Computed values

Within RPBE on r2SCAN geometries, Ga impurity in titanium nitride (TiN) (space group Fm-3m) (rich limits from the elemental reference phases or the onset of spontaneous vacancy formation, neglecting secondary compound phases) (remark: the same calculation in r2SCAN missed its lab check) is found to have an equilibrium activation energy Q for diffusion via N vacancies in the Ti-rich limit, measured from its lowest-energy site of 3.90 eV and an activation energy for N-vacancy-mediated diffusion at equilibrium under N-rich conditions, referenced to the most stable site of 9.19 eV.